Within r²SCAN+rVV10, trigonal SnC (tin carbide) in P-3m1 (remark: the magnetic order is undecided) is found to have a maximum local magnetic moment of 0.07 Bohr magnetons, a spontaneous magnetization of 0.00 T and a Fermi-level spin polarization magnitude of 2 %.
triclinic Sr4SnO5 in P1 was studied in r²SCAN, where its cell volume per atom equals 17 A^3/atom.
orthorhombic Y2Mn3P4 in Cmc21 was studied in r²SCAN+rVV10, where its cell volume per atom equals 20 A^3/atom.
Within diffusion Monte Carlo on cohesion (with LDA's fixed nodes, against r²SCAN+rVV10), TeSe2 in C2 is found to have a DMC correction to E_coh of -0.21 eV/atom.